Computed values

According to DFT (PBEsol), Pt5Pd2NiSi8 (Pm, no. 6) (uniaxially strained by -1.2% along [010]) has a density of states within about 0.4 eV of the Fermi energy of 0.283 states/eV per atom.